Computed values

Ga4Cr [Im-3m, #229], (310) surface, treated as non-magnetic / r2SCAN / electron work function 3.91 eV
Zr4O [R-3, #148], (2-1-13) surface / r2SCAN+rVV10 / electron work function 3.70 eV
Hf3N2 [Immm, #71], (001) surface / r2SCAN / electron work function 3.30 eV
white tin (Sn), (001) surface / r2SCAN / electron work function 4.18 eV; vs expt.: Sn (β (white tin), I41/amd): work function = 4.3 eV (photoelectric)